When Sn$_\text{Ga}$-V$_\text{Ga}$ in GaAs (net spin 2 μB at charge 0 and 1 μB at charge -1) is calculated with DFT (r2SCAN) (remark: depends on the cell's size; this method missed its lab check), the E(0/-) - E$_{VBM}$ is 0.19 eV and the E$_{CBM}$ - E(0/-) is 0.77 eV.

We ran r2SCAN with HSE06 band edges on Br$_\text{P}$ in Ga$_3$AlP$_4$ (P$\bar{4}$3m) (an ordered alloy) (remark: a charge may not be stable) and found that its E(2+/+) - E$_{VBM}$ is 1.78 eV, its E$_{CBM}$ - E(2+/+) is 0.50 eV, its E(+/0) - E$_{VBM}$ is 2.01 eV and its E$_{CBM}$ - E(+/0) is 0.28 eV.